Simulation summary

| crystal | case | functional | remark | result |
|---|---|---|---|---|
| clean Cu(100) | ordered monolayer of the phosphonic acid C8H19O3P (R-PO(OH)2 → RPO3H* + ½ H2, R = octyl) | optB88-vdW on rev-vdW-DF2 geometries | not checked against measurements; a small difference, which magnifies errors; at one density or more, a proton has passed between the heads, so the equation gives their average form | reaction energy per added molecule (on going from 4.51 to 5.26 per nm², negative if favourable) -2.4 eV |
| a-SiO₂ (4.1 OH/nm²) | inhibitor layer of butanethiol (bound by BuSH + OH* → C4H9S* + H2O), lateral cell area: 1.45 nm² | r2SCAN+rVV10 | this method missed its lab check on layers' densities and losses; one patch of a glass that a learned potential made; the slab has a lower form; this layer may not form | reaction energy per added molecule (from 0 to 0.7 per nm²) 0.24 eV; reaction energy per added molecule (from 0.7 to 1.4 per nm²) 0.35 eV; reaction energy per added molecule (from 1.4 to 2.1 per nm²) 0.22 eV; reaction energy per added molecule (from 2.1 to 2.8 per nm²) 0.34 eV |
| Si(100)-2×1:H, with a single H on every dimer atom | inhibitor layer of acetylacetone (enol) (bound by Hacac + H* → C5H7O2* + H2), lateral cell area: 1.18 nm² | r2SCAN+rVV10 | this method missed its lab check on layers' densities and losses; this layer may not form | reaction energy per added molecule (from 0 to 0.8 per nm²) -0.38 eV; reaction energy per added molecule (from 0.8 to 1.7 per nm²) -0.36 eV; reaction energy per added molecule (from 1.7 to 2.5 per nm²) -0.31 eV; reaction energy per added molecule (from 2.5 to 3.4 per nm²) -0.24 eV; reaction energy per added molecule (from 3.4 to 4.2 per nm²) 0.64 eV |
| clean (1̄11) surface of monoclinic HfO₂ | ordered monolayer of the phosphonic acid C6H6F9O3P (R-PO(OH)2 → RPO3H* + H*, R = 1H,1H,2H,2H-perfluorohexyl, H* on a surface anion) | r2SCAN+rVV10 on rev-vdW-DF2 geometries | not checked against measurements; a small difference, which magnifies errors; at one density or more, protons moved, so the layer isn't quite the equation's product | reaction energy per added molecule (on going from 2.29 to 3.44 per nm², negative if favourable) -2.9 eV |
| clean Mo(110) | ordered monolayer of the phosphonic acid C4H11O3P (R-PO(OH)2 → RPO3H* + ½ H2, R = butyl) | rev-vdW-DF2 | not checked against measurements; a small difference, which magnifies errors | reaction energy per added molecule (on going from 3.58 to 4.09 per nm², negative if favourable) -3.1 eV; reaction energy per added molecule (on going from 4.09 to 4.77 per nm², negative if favourable) -3.8 eV |
| clean W(110) | inhibitor layer of 1-hexyne (bound by BuCCH → C6H9* + ½ H2), lateral cell area: 1.48 nm² | rev-vdW-DF2//r2SCAN+rVV10 | r2SCAN+rVV10 missed its lab check on layers' densities and losses; the full layer's count is a toss-up | reaction energy per added molecule (from 4.7 to 5.4 per nm²) -2.49 eV; reaction energy per added molecule (from 5.4 to 6.1 per nm²) -1.88 eV |
| clean TiN(100) surface | inhibitor layer of 1,2,4-triazole (bound by triazole → C2H2N3* + ½ H2), lateral cell area: 1.78 nm² | optB88-vdW//r2SCAN+rVV10 | r2SCAN+rVV10 missed its lab check on layers' densities and losses | reaction energy per added molecule (from 0 to 0.6 per nm²) -1.92 eV; reaction energy per added molecule (from 0.6 to 1.1 per nm²) -1.90 eV; reaction energy per added molecule (from 1.1 to 1.7 per nm²) -1.94 eV; reaction energy per added molecule (from 1.7 to 2.2 per nm²) -1.98 eV; reaction energy per added molecule (from 2.2 to 3.4 per nm²) -1.89 eV; reaction energy per added molecule (from 3.4 to 3.9 per nm²) -1.93 eV |
| clean (0001) facet of α-phase Al₂O₃ | ordered monolayer of the amine C12H27N (R-NH2 → RNH2*, R = dodecyl) | optB88-vdW on rev-vdW-DF2 geometries | not checked against measurements; a small difference, which magnifies errors | reaction energy per added molecule (on going from 2.56 to 3.41 per nm², negative if favourable) -2.9 eV; reaction energy per added molecule (on going from 3.41 to 5.11 per nm², negative if favourable) -2.3 eV |
| clean (001) surface of monoclinic WO₃ | ordered monolayer of the carboxylic acid C9H18O2 (R-COOH → RCOO* + H*, R = octyl, H* on a surface anion) | r2SCAN+rVV10 on rev-vdW-DF2 geometries | not checked against measurements; a small difference, which magnifies errors; at one density or more, protons moved, so the layer isn't quite the equation's product | reaction energy per added molecule (on going from 1.84 to 3.69 per nm², negative if favourable) -2.1 eV |
| bare Ru(0001) | inhibitor layer of ethanethiol (bound by EtSH → C2H5S* + ½ H2), 1.57 nm² cell | optB88-vdW//r2SCAN+rVV10 | r2SCAN+rVV10 missed its lab check on layers' densities and losses | reaction energy per added molecule (from 4.4 to 5.1 per nm²) -1.60 eV; reaction energy per added molecule (from 5.1 to 5.7 per nm²) -1.49 eV; reaction energy per added molecule (from 5.7 to 6.3 per nm²) -0.90 eV; reaction energy per added molecule (from 6.3 to 7 per nm²) -0.34 eV |